Computed values

1. Ir3VZr2 (P63/mmc): DFT (r2SCAN) mean Bader basin volume V_Bader of Zr 13.5 Å^3, mean Bader basin volume V_Bader of V 10.0 Å^3, mean Bader basin volume V_Bader of Ir 20.7 Å^3
2. CaSrCs2Cl6 (Fm-3m): r²SCAN+rVV10 mean Bader basin volume V_Bader of Cs 41.4 Å^3, mean Bader basin volume V_Bader of Sr 17.7 Å^3, mean Bader basin volume V_Bader of Ca 12.5 Å^3, mean Bader basin volume V_Bader of Cl 36.1 Å^3
3. Pt5NiMg6 (Cmmm): DFT (r2SCAN) mean Bader basin volume V_Bader of Mg 5.2 Å^3, mean Bader basin volume V_Bader of Ni 18.7 Å^3, mean Bader basin volume V_Bader of Pt 26.6 Å^3
4. FeGeSe (P21/c): DFT (r2SCAN) mean Bader basin volume V_Bader of Fe 11.1 Å^3, mean Bader basin volume V_Bader of Ge 15.7 Å^3, mean Bader basin volume V_Bader of Se 19.5 Å^3
5. VY3Li4O8 (C2): r²SCAN+U mean Bader basin volume V_Bader of Li 3.4 Å^3, mean Bader basin volume V_Bader of Y 12.1 Å^3, mean Bader basin volume V_Bader of V 8.3 Å^3, mean Bader basin volume V_Bader of O 16.1 Å^3
6. InCuSrSe3 (P21/m): r²SCAN+rVV10 mean Bader basin volume V_Bader of Sr 19.3 Å^3, mean Bader basin volume V_Bader of Cu 13.4 Å^3, mean Bader basin volume V_Bader of In 16.5 Å^3, mean Bader basin volume V_Bader of Se 32.0 Å^3
7. Zr2TaRh3 (Immm): DFT (r2SCAN) mean Bader basin volume V_Bader of Zr 14.0 Å^3, mean Bader basin volume V_Bader of Ta 13.3 Å^3, mean Bader basin volume V_Bader of Rh 21.4 Å^3
8. Mg2Te3 (C2/c): r²SCAN+rVV10 mean Bader basin volume V_Bader of Mg 7.2 Å^3, mean Bader basin volume V_Bader of Te 43.3 Å^3
9. In2PtPd (Fm-3m): DFT (r2SCAN) mean Bader basin volume V_Bader of Pd 17.9 Å^3, mean Bader basin volume V_Bader of Pt 21.5 Å^3, mean Bader basin volume V_Bader of In 15.4 Å^3
10. In2ZnMg3 (P4/mmm): DFT (r2SCAN) mean Bader basin volume V_Bader of Mg 7.7 Å^3, mean Bader basin volume V_Bader of Zn 31.6 Å^3, mean Bader basin volume V_Bader of In 35.5 Å^3
11. quaternary Heusler MnFeNiGa (F-43m): DFT (r2SCAN) mean Bader basin volume V_Bader of Mn 10.9 Å^3, mean Bader basin volume V_Bader of Fe 12.2 Å^3, mean Bader basin volume V_Bader of Ni 12.8 Å^3, mean Bader basin volume V_Bader of Ga 12.8 Å^3
12. BiAgBa (P-6m2): r²SCAN+rVV10 mean Bader basin volume V_Bader of Ba 29.7 Å^3, mean Bader basin volume V_Bader of Ag 28.8 Å^3, mean Bader basin volume V_Bader of Bi 40.9 Å^3